Calculated properties

Task: estimate the r²SCAN result for aluminum tungsten oxide (Al2WO6) in P42/mnm, #136.
Answer: average LO phonon energy 95 meV

Q: What does r²SCAN+U give for orthoferrite YFeO3 (T = 300 K)?
A: The upper cut-off frequency enclosing 50% of the integrated spectral thermal conductivity κ(ω) for 100 nm grains is 91 cm⁻¹ and the upper cut-off frequency enclosing 90% of the integrated spectral thermal conductivity κ(ω) for 100 nm grains is 311 cm⁻¹.

Task: estimate the HSE06 + SOC result for free carriers (electrons) in ordered In0.5Al0.5P in I-42d, #122.
Answer: absolute Seebeck coefficient S(T = 900 K) at doping level N = 1e+18 cm⁻³ -618 uV/K, absolute Seebeck coefficient S(T = 900 K) at doping level N = 1e+19 cm⁻³ -422 uV/K, absolute Seebeck coefficient S(T = 900 K) at doping level N = 1e+20 cm⁻³ -243 uV/K and absolute Seebeck coefficient S(T = 900 K) at doping level N = 1e+21 cm⁻³ -112 uV/K

Task: estimate the r²SCAN+rVV10 result for rubidium bismuth sulfide (RbBi3S5) in Pnma, #62.
Answer: maximum phonon frequency 316 cm⁻¹, DOS-weighted average phonon frequency ωav 140 cm⁻¹, θD (from mean phonon frequency) 268 K, widest phononic band gap 0 cm⁻¹, ZPVE 26.0 meV per atom and specific heat capacity at constant volume cV (T = 298 K) 0.245 kJ/(kg K)